{"compound": "Cr3Fe3Li4O16Sb2", "space_group": "Cm", "method": "r²SCAN+U", "remark": "the magnetic order is undecided", "magnetic moment [μB per atom]": 0.29}
{"compound": "Ge2LaPt2", "space_group": "P21/c", "method": "r2SCAN", "magnetic moment [μB per atom]": 0.00}
{"compound": "Na2Pb3S4", "space_group": "C2/m", "method": "HSE06+D3", "magnetic moment [μB per atom]": 0.00}
{"compound": "YNi2P2", "space_group": "I4/mmm", "method": "r2SCAN", "magnetic moment [μB per atom]": 0.00}
{"compound": "Al2FeHf6", "space_group": "P-62m", "method": "r2SCAN", "magnetic moment [μB per atom]": 0.00}
{"compound": "Cd2ZnS3", "space_group": "Imm2", "method": "r2SCAN", "magnetic moment [μB per atom]": 0.00}
{"compound": "Si4Ta3Y2", "space_group": "Pnma", "method": "r2SCAN", "magnetic moment [μB per atom]": 0.00}
{"compound": "N4O3Si3Y2", "space_group": "P21", "method": "r²SCAN+rVV10", "magnetic moment [μB per atom]": 0.00}